Q: What does HISS give for Heusler SnCo2Hf?
A: The net spin moment is 0.58 μ_B/atom.
Experimentally, it has a saturation moment per atom of 0.388 μB (at 4.2 or 5 K).